Pt(111) with a terrace F coverage of 8.4 nm⁻², etch step *PtF4 + *F → PtF5(g) (the Pt is an adatom, and takes F from the terrace), 1.07 nm² supercell by r2SCAN+rVV10 (remark: its electronic state is in doubt) => r(Pt-F) at the TS, bond formed 2.38 angstrom, Pt–F distance at the saddle point, shorter of two bonds broken by the reaction 1.99 angstrom, Pt-F interatomic distance at the saddle point, longer of two bonds the reaction breaks 3.37 angstrom, lower bound on the magnitude of the transition-state imaginary frequency 164 cm^-1